Computed values

When intermetallic Mg2NbPd3 (space group P4/mmm) is calculated with r2SCAN meta-GGA, the Nb 4d PDOS per atom integrated over occupied states is 4.2, the centroid of the occupied Nb 4d PDOS (EF = 0) is -2.21 eV, the Pd 4d PDOS per atom integrated over occupied states is 9.5 and the centroid of the occupied Pd 4d PDOS (EF = 0) is -3.51 eV. We ran r2SCAN meta-GGA on intermetallic Y2Pd3CuSn4 (space group P-4m2) and found that its Sn 5s PDOS per atom integrated over occupied states is 1.4, its centroid of the occupied Sn 5s PDOS (EF = 0) is -7.93 eV, its Sn 5p PDOS per atom integrated over occupied states is 2.9 and its centroid of the occupied Sn 5p PDOS (EF = 0) is -3.16 eV. When Cs2SnI5Cl (space group I4mm) is calculated with r2SCAN+rVV10, the Cs 5p PDOS per atom integrated over occupied states is 6.0, the normalized first moment of the occupied Cs 5p projected density of states about the VBM is -7.40 eV, the Sn 5s PDOS per atom integrated over occupied states is 1.3, the normalized first moment of the occupied Sn 5s projected density of states about the VBM is -7.56 eV, the Sn 5p PDOS per atom integrated over occupied states is 2.1 and the I 5p PDOS per atom integrated over occupied states is 5.4. When Li4Nb3V3Sb2O16 (space group Cm) is calculated with r2SCAN+U, the Nb 4d PDOS per atom integrated over occupied states is 2.7, the normalized first moment of the occupied Nb 4d projected density of states about the VBM is -5.49 eV, the V 3d PDOS per atom integrated over occupied states is 3.2, the normalized first moment of the occupied V 3d projected density of states about the VBM is -2.36 eV, the Sb 5s PDOS per atom integrated over occupied states is 1.6 and the normalized first moment of the occupied Sb 5s projected density of states about the VBM is -7.18 eV. We ran r2SCAN+rVV10 on the thallium actinium plutonium sulfide Tl2AcPuS4 (space group P2/m) and found that its Tl 6s PDOS per atom integrated over occupied states is 1.9, its normalized first moment of the occupied Tl 6s projected density of states about the VBM is -4.78 eV, its Tl 6p PDOS per atom integrated over occupied states is 0.9, its Ac 6d PDOS per atom integrated over occupied states is 1.8, its Ac 5f PDOS per atom integrated over occupied states is 0.4 and its normalized first moment of the occupied Ac 5f projected density of states about the VBM is -2.86 eV. When Sc2Zr3Si4 (space group P21/c) is calculated with r2SCAN meta-GGA, the Sc 3d PDOS per atom integrated over occupied states is 1.8, the centroid of the occupied Sc 3d PDOS (EF = 0) is -1.55 eV, the Zr 4d PDOS per atom integrated over occupied states is 3.2, the centroid of the occupied Zr 4d PDOS (EF = 0) is -1.88 eV, the Si 3p PDOS per atom integrated over occupied states is 3.1 and the centroid of the occupied Si 3p PDOS (EF = 0) is -2.72 eV. We ran r2SCAN meta-GGA on the technetium phosphide TcP3 (space group Pnma) and found that its Tc 4d PDOS per atom integrated over occupied states is 6.3, its normalized first moment of the occupied Tc 4d projected density of states about the VBM is -2.65 eV, its P 3p PDOS per atom integrated over occupied states is 3.3 and its normalized first moment of the occupied P 3p projected density of states about the VBM is -4.69 eV. When intermetallic Ba3CaAu4 (space group P4/mmm) is calculated with r2SCAN meta-GGA, the Ba 5p PDOS per atom integrated over occupied states is 6.0, the centroid of the occupied Ba 5p PDOS (EF = 0) is -14.34 eV, the Au 5d PDOS per atom integrated over occupied states is 9.8 and the centroid of the occupied Au 5d PDOS (EF = 0) is -4.62 eV.